First-principles data

| crystal | case | theory | remark | optical effective mass along a of the undoped host in the rigid-band approximation at the same electron concentration [m_e] | m_opt,b of the pristine host under rigid-band electron doping to the same carrier concentration [m_e] | optical effective mass perpendicular to the ab plane of the undoped host in the rigid-band approximation at the same electron concentration [m_e] |
|---|---|---|---|---|---|---|
| β-Ga2O3 (C2/m) with Hf on 8.33% of the Ga sites (3.2×10²¹ cm⁻³) | periodic array of neutral dopants, site beside 6 O, at the undoped r2SCAN lattice, no spin-orbit coupling | DFT (r2SCAN) | the same calculation in HSE06 missed its lab check | 0.625 | 0.583 | 0.574 |
| β-phase Ga2O3 (C2/m) doped on O sites to F/(F + O) = 1.11 at.% (6.3×10²⁰ F atoms/cm³) | periodic array of neutral dopants, site beside 3 Ga (1 of them tetrahedral), at the undoped r2SCAN lattice, site symmetry m, no spin-orbit coupling | TASK on r²SCAN geometries | the same calculation in HSE06 missed its lab check; another form is close in energy, and other methods may prefer it | 0.421 | 0.403 | 0.396 |
| Zr-doped β-Ga2O3 (C2/m, 4.17% of Ga sites substituted, 1.6×10²¹ cm⁻³) | periodic array of neutral dopants, site beside 6 O, at the undoped r2SCAN lattice, site symmetry m, no spin-orbit coupling | HSE06 on r²SCAN geometries | this method missed its lab check | 0.482 | 0.460 | 0.457 |
| Br-doped β-Ga2O3 (C2/m, 2.78% of O sites substituted, 1.6×10²¹ cm⁻³) | periodic array of neutral dopants, site beside 3 Ga (1 of them tetrahedral), at the undoped r2SCAN lattice, no spin-orbit coupling | DFT (r2SCAN) | the same calculation in HSE06 missed its lab check; forms that distort the whole host were lower | 0.501 | 0.479 | 0.475 |
| Zr-doped β-Ga2O3 (C2/m, 8.33% of Ga sites substituted, 3.2×10²¹ cm⁻³) | periodic array of neutral dopants, site beside 6 O, at the undoped r2SCAN lattice, no spin-orbit coupling | LAK on r²SCAN geometries | the same calculation in HSE06 missed its lab check | 0.614 | 0.578 | 0.570 |